First-principles data

When NaTl2F3 [I4/mmm] is calculated with HSE06 hybrid DFT, the calculated Eg (direct) is 3.96 eV.
We ran r2SCAN meta-GGA on hexagonal B2 Sn1 Zr2 [P-6m2, No. 187] and found that its r2SCAN square-wire resistivity ρ (w = 8 nm, T = 300 K) is 24.0 μΩ·cm.
When HgI4 [Cmcm] is calculated with r2SCAN+rVV10, from the optical spectrum, the free-carrier plasma energy is 4.59 eV.
We ran r2SCAN meta-GGA on rhombohedral C1 N2 Zn1 [R-3m, No. 166] and found that its electron effective mass is 0.66 m₀.
When ZrNi2P2 [I4/mmm] is calculated with r2SCAN, for the best-conducting or the mean polarisation (remark: above a zero of ε1 at 1.59 eV that is too damped to count), the lowest plasmon energy for the most conductive or the average polarisation is 21.02 eV.
When tetragonal Au1 Mo1 Zr2 [P4/mmm, No. 123] is calculated with r2SCAN meta-GGA, the calculated bandgap is 0.0 eV.
We ran r2SCAN meta-GGA on Sr4Al4Si4H3 [P3m1] and found that its magnetic moment is 0.1 Bohr magnetons per atom.
When orthorhombic F2 I1 Li1 O2 [Pnna, No. 52] is calculated with r2SCAN meta-GGA, the formation energy is -1.5 eV atom⁻¹.
When orthorhombic Ge1 La2 Ru1 [Amm2, No. 38] is calculated with DFT (PBE), the formation energy is -0.5 eV atom⁻¹.
We ran r2SCAN meta-GGA on tetragonal Ag2 Ge2 Sr1 [I4/mmm, No. 139] and found that its D_calc is 6.93 g/cm^3, its E_hull (compound itself excluded from the hull) is -3 meV per atom, its cohesion energy is 3.42 eV atom⁻¹ and its N(EF) is 0.29 per eV per atom.
When Ta3O7 [I-4m2] is calculated with r2SCAN+rVV10, for the best-conducting or the mean polarisation, the lowest plasmon energy for the most conductive or the average polarisation is 1.99 eV.
When hexagonal F3 K1 Li2 [P-62m, No. 189] is calculated with r2SCAN meta-GGA, the high-frequency relative permittivity is 1.75.